First-principles data

At the PBEsol ΔSCF on r2SCAN+rVV10 geometries level, a Cl atom (bonded to In; one of 3 alike) of intact adsorbed InCl3 on H-terminated Si(100)-(2×1) (one H per dimer atom) (surface coverage 0.85 nm⁻²) (remark: not checked against measurements; at best metastable, as a reacted form is lower) shows a core-level Cl 2p3/2 binding-energy shift (relative to Cl bonded to In in gaseous InCl3) of -2.41 eV. According to HSE06 ΔSCF on r2SCAN+rVV10 geometries, a Cl atom (bonded to Zr; one of 4 alike) of intact adsorbed ZrCl4 on dehydrated a-SiO2 surface carrying free OH groups (1.4 per nm²) alongside strained, exposed Si atoms (surface coverage 0.69 nm⁻²) (remark: not checked against measurements; one small patch, and a learned potential made the glass; the surface is metastable, as it has a lower form; at best metastable, as a reacted form is lower) has a core-level Cl 2p3/2 binding-energy shift (relative to Cl bonded to Zr in gaseous ZrCl4) of -1.32 eV. According to HSE06 ΔSCF on r2SCAN+rVV10 geometries, a Cl atom (bonded to Hf of the surface) of the adsorbed product of the step SiMe3Cl → SiMe3* + Cl* on bare m-HfO2(-111) surface (surface coverage 0.76 nm⁻²) (remark: not checked against measurements; the product may have lower forms) has a core-level Cl 2p3/2 binding-energy shift (relative to Cl bonded to Si in gaseous SiMe3Cl) of -2.58 eV. According to r2SCAN ΔSCF on r2SCAN+rVV10 geometries, a Cl atom (in BCl2; bonded to B; Cl-B 1.84 Å) of reacted BCl3 (split into BCl2 (on O) and Cl (on Al)) on amorphous Al2O3 with a surface fluorine density of 7.2 nm⁻² (surface coverage 0.90 nm⁻²) (remark: not checked against measurements; one small patch, and a learned potential made the glass; the surface is metastable, as it has a lower form; other products may be lower) has a core-level Cl 2p3/2 binding-energy shift (relative to Cl bonded to B in gaseous BCl3) of -0.84 eV, an initial-state part of the Cl 2p3/2 shift (relative to Cl bonded to B in gaseous BCl3) of 0.31 eV and a final-state (screening) part of the Cl 2p3/2 shift (relative to Cl bonded to B in gaseous BCl3) of -1.15 eV. At the r2SCAN ΔSCF on r2SCAN+rVV10 geometries level, a Cl atom (in Cl3Hf; bonded to Hf, and to Mo of the surface) of the adsorbed product of the step HfCl4 → HfCl3* + Cl* on 0.5 ML O(3-fold hollow)/Mo(110)-(2×1) (surface coverage 0.89 nm⁻²) (remark: not checked against measurements; the product may have lower forms) shows a core-level Cl 2p3/2 binding-energy shift (relative to Cl bonded to Hf in gaseous HfCl4, after adding the adsorbate-free surface's work function) of -1.90 eV, an initial-state part of the Cl 2p3/2 shift (relative to Cl bonded to Hf in gaseous HfCl4, after adding the adsorbate-free surface's work function) of 0.55 eV and a final-state (screening) part of the Cl 2p3/2 shift (relative to Cl bonded to Hf in gaseous HfCl4, after adding the adsorbate-free surface's work function) of -2.45 eV. According to r2SCAN ΔSCF on r2SCAN+rVV10 geometries, a Cl atom (bonded to Mo, and to Ru of the surface; one of 2 alike) of intact adsorbed MoO2Cl2 on Ru(0001) surface with a 1/4 ML p(2×2) oxygen adlayer in hcp hollow sites (surface coverage 0.99 nm⁻²) (remark: not checked against measurements; at best metastable, as a reacted form is lower) has a core-level Cl 2p3/2 binding-energy shift (relative to Cl bonded to Mo in gaseous MoO2Cl2, after adding the adsorbate-free surface's work function) of -2.97 eV, an initial-state part of the Cl 2p3/2 shift (relative to Cl bonded to Mo in gaseous MoO2Cl2, after adding the adsorbate-free surface's work function) of -0.33 eV and a final-state (screening) part of the Cl 2p3/2 shift (relative to Cl bonded to Mo in gaseous MoO2Cl2, after adding the adsorbate-free surface's work function) of -2.64 eV.